SnCdSi2O6 in C2/c, monoclinic by DFT (PBEsol) -> electron effective mass m* 1.99 m₀
BiGaO3 in R3c, -0.75% biaxial strain in the (0001) plane by DFT (PBEsol) -> electron effective mass m* 0.59 m₀
Ga4Te2SeS in P3m1, trigonal by PBE+D3(BJ) -> electron effective mass m* 0.12 m₀
SnSiO4 in P2 by DFT (PBEsol) -> electron effective mass m* 0.46 m₀
Zr3HfO8 (zirconium hafnium oxide) in Amm2, orthorhombic by SCAN -> electron effective mass m* 0.87 m₀
CrSi2 in P6422, +1.2% uniaxial strain along [0001] by DFT (PBEsol) -> electron effective mass m* 0.79 m₀ [experiment: unstrained CrSi2 (C40, P6222): electron mass 12 m_e (density-of-states)]
In2AlPAs2 in Imm2, orthorhombic, +1.5% shear deformation between [010] and [001] by TASK -> electron effective mass m* 0.12 m₀
α-SnSe, (100) plane strained biaxially by +2.4% by GLLB-SC -> electron effective mass m* 0.21 m₀